Calculations on gaseous BH(OEt) (name: ethoxohydridoboron) with binary-encounter-Bethe (BEB) theory on G0W0 levels//ωB97X-D3(BJ) (remark: not checked against measurements) yield an incident electron energy at maximum ionization cross section of 76 eV.

Calculations on gaseous BMe2(NHMe) (name: dimethyl(methylamino)borane) with binary-encounter-Bethe (BEB) theory on G0W0 levels//ωB97X-D3(BJ) (remark: not checked against measurements) yield an incident electron energy at maximum ionization cross section of 72 eV.

With binary-encounter-Bethe (BEB) theory on G0W0 levels//ωB97X-D3(BJ), we obtain for gaseous BHBr (name: bromohydridoboron) (remark: not checked against measurements) an incident electron energy at maximum ionization cross section of 62 eV.

Calculations on gaseous Ge(OH)(iPr-amd) (name: (N,N'-diisopropylacetamidinato)(hydroxo)germanium) with binary-encounter-Bethe (BEB) theory on Hartree-Fock orbitals with an ωB97M-V threshold (remark: not checked against measurements) yield an incident electron energy at maximum ionization cross section of 76 eV.

Calculations on gaseous GaH(AsH3) (name: (arsine)hydridogallium) with binary-encounter-Bethe (BEB) theory on G0W0 levels//ωB97X-D3(BJ) (remark: not checked against measurements) yield an incident electron energy at maximum ionization cross section of 57 eV.

With binary-encounter-Bethe (BEB) theory on G0W0 levels//ωB97X-D3(BJ), we obtain for gaseous Zn(OH)(hfac) (name: (hexafluoroacetylacetonato)(hydroxo)zinc) (remark: not checked against measurements) an incident electron energy at maximum ionization cross section of 112 eV.

With binary-encounter-Bethe (BEB) theory on G0W0 levels//ωB97X-D3(BJ), we obtain for gaseous SiMe(NMe2)2 (name: bis(dimethylamido)(methyl)silicon) (remark: not checked against measurements) an incident electron energy at maximum ionization cross section of 70 eV.

With binary-encounter-Bethe (BEB) theory on G0W0 levels//ωB97X-D3(BJ), we obtain for gaseous LiMe (name: methyllithium) (remark: not checked against measurements) an incident electron energy at maximum ionization cross section of 54 eV.